Computed values

crystal; system; theory; remark; In 1s binding energy shift in the initial-state approximation, relative to the In mean in the pristine film [eV]; In 1s binding energy shift without final-state effects, relative to the same atom in the absence of the defect [eV]
amorphous InGaZnO4 (cooled at 3 K/ps); "In atom (bonded to 5 O; to 6 O without the defect; 2.57 Å from the defect) at an O vacancy holding two H (charge +2; as one H on metal and a hydroxyl; the missing O was bonded to 1 In, 1 Ga and 2 Zn; nearest metals Ga at 1.9 Å, Zn at 2.1 Å, Zn at 2.5 Å, In at 2.6 Å and Ga at 3.5 Å)"; r2SCAN; "not checked against measurements; a learned potential made the glass; includes a lasting rearrangement of the glass; without the cell's charged background, about 0.2 eV higher per unit of positive charge; with the core hole its sign may differ"; 0.77; 0.22